crystal  case  method  remark  result
gaseous TaF3(NH2)  name: amidotrifluorotantalum  ωB97M-V//ωB97X-D3(BJ)  -  ΔE_relax (cation, neutral geometry → cation geometry) -1.14 eV; E(anion, optimized) − E(anion, neutral geometry) -1.19 eV
gaseous YF  name: yttrium monofluoride  ωB97M-V//ωB97X-D3(BJ)  -  ΔE_relax (cation, neutral geometry → cation geometry) -0.03 eV
gaseous Mo(NtBu)(NMe2)2  name: (tert-butylimido)bis(dimethylamido)molybdenum  ωB97M-V//ωB97X-D3(BJ)  a ground state's spin is unsure  ΔE_relax (cation, neutral geometry → cation geometry) -0.05 eV
gaseous HfF4(OH2)  name: aquatetrafluorohafnium  ωB97M-V//ωB97X-D3(BJ)  DFT may falsely share the charge between the ion's pieces  cation total energy change from the neutral's equilibrium geometry to its own (a weakly bound complex of fragments) -1.71 eV
gaseous RuF(CO)3  name: tricarbonylfluororuthenium  ωB97M-V//ωB97X-D3(BJ)  -  ΔE_relax (cation, neutral geometry → cation geometry) -1.15 eV; E(anion, optimized) − E(anion, neutral geometry) -0.25 eV
gaseous Hf(OMe)4(NCMe)  name: (acetonitrile)tetramethoxohafnium  ωB97M-V//ωB97X-D3(BJ)  -  ΔE_relax (cation, neutral geometry → cation geometry) -1.11 eV
gaseous Co(CO)2(NO)(NH3)  name: amminedicarbonyl(nitrosyl)cobalt  ωB97M-V//ωB97X-D3(BJ)  spin-contaminated  ΔE_relax (cation, neutral geometry → cation geometry) -0.56 eV
gaseous Sn(tBu)(NMe2)2  name: (tert-butyl)bis(dimethylamido)tin  ωB97M-V//ωB97X-D3(BJ)  -  ΔE_relax (cation, neutral geometry → cation geometry) -0.73 eV; E(anion, optimized) − E(anion, neutral geometry) -0.57 eV